AlN in P6_3mc, ordered substitutional alloy with Be occupying 1/8 of the Al sites, wurtzite, charge-neutral Al7BeN8 supercell, space group P3m1, uniaxial tension along [0001], other stress components relaxed | r2SCAN | distance between the Be-N neighbours that the load stretches most (at 0% tensile strain): 1.828 Å | distance between the Be-N neighbours that the load stretches most (at 1% tensile strain): 1.794 Å | distance between the Be-N neighbours that the load stretches most (at 2.5% tensile strain): 1.770 Å | distance between the Be-N neighbours that the load stretches most (at 5% tensile strain): 1.788 Å | distance between the Be-N neighbours that the load stretches most (at 7.5% tensile strain): 1.844 Å | distance between the Be-N neighbours that the load stretches most (at 8.8% tensile strain): 1.889 Å